First-principles data

With DFT-PBEsol, we obtain for HfPdNi2Ge2 (P4mm) (+2% biaxial strain in the (001) plane) (remark: doubtful: two programs disagree under PBEsol) a resistivity times mean free path, ρλ (along c) of 15.06 10⁻¹⁶ Ω m².

Calculations on Mo2CoPt5 (Amm2) with DFT-r2SCAN yield a density of 17.20 g/cm³, a mean distance to the nearest neighbour of 2.687 Å, a lattice constant a of 4.503 Å, a lattice constant b of 5.474 Å, a lattice constant c of 9.606 Å and a mean distance from Co to its 12 nearest neighbours of 2.746 Å.